First-principles data

formula & case & theory & remark & result \\
\hline
distorted cubic TaN(100) without adsorbates & surface Ta atom (bonded to 5 N, and to P of the adsorbate; 0.6 Å below the adsorbate-free surface's top heavy atom) beside intact adsorbed PH3, θ = 0.65 nm⁻² & PBEsol ΔSCF on r2SCAN+rVV10 geometries & its lab check passed, but had no case like this; the thin slab distorts; the surface is metastable, as it has a lower form; the slab is probably too thin, so it may be 0.4 eV off; its calibration, in a metal, may not carry over & Ta 4f7/2 core-electron binding energy (CEBE) from E$_{F}$ on a scale anchored to one measured line 23.65 eV \\
hydroxylated monoclinic HfO2(-111), with 2.3 terminal OH and 2.3 bridging OH per nm² & C atom (in C12H30HfN3; bonded to 2 H, N and C; one of 5 alike) of the adsorbed product of the step O-H* + Hf(NEt2)4 → O-Hf(NEt2)3* + HNEt2, coverage 0.76 per nm² & PBEsol ΔSCF on r2SCAN+rVV10 geometries & its lab check passed, but had no case like this; the product may have lower forms & C 1s core-electron binding energy (CEBE) from the adsorbate-free substrate's vacuum level on a scale anchored to one measured line 290.55 eV \\